DFT results

β-Si3N4(0001) with 6.0 NH2 and 6.0 NH per nm², etch step (*N)2(*NH)HfF + HF(g) + H2O(g) → (*N)2HfF2···*NH2 + H2O(g) (HF adding across the Hf-N back bond (to *NH), with H2O as the proton's relay; Hf in place of the reacting Si atom; the site also has a dative bond to *NH), 1.50 nm² cell by r2SCAN+rVV10 (remark: not checked against measurements) → energy change on co-adsorbing the two unreacted molecules (negative means bound) -1.64 eV
OH-terminated α-cristobalite SiO₂(101) with 4.9 OH nm⁻² as single silanols, reaction O-H* + SiCl4 + NH3 → O-SiCl3* + NH3·HCl (first ligand exchange), in-plane supercell area of 1.63 nm² by HSE06-D3(BJ)//r2SCAN+rVV10 (remark: not checked against measurements) → energy of co-adsorbing both molecules before reaction, negative if bound -1.27 eV, net energy change for adsorption plus surface reaction, starting from separated reactants and excluding product desorption -2.22 eV
(2×1)-reconstructed Si₀.₅Ge₀.₅(100) surface with each dimer atom terminated by one hydrogen atom, etch step (*Ge)2(*SiH)Ge(OH) + H2O(g) + H2O(g) → (*Ge)(*SiH)Ge(OH)2 + *GeH + H2O(g) (H2O breaking the Ge-Ge back bond, with a second H2O as the proton's relay), simulation cell of 1.22 nm² by RPBE//r2SCAN+rVV10 (remark: not checked against measurements; one random arrangement of the alloy) → energy change on co-adsorbing the two unreacted molecules (negative means bound) -0.10 eV, reaction energy from separated reactants to separated products 0.78 eV, energy of reaction from infinitely separated reactants to surface-bound products prior to desorption 0.79 eV, desorption energy E_des of the volatile product -0.01 eV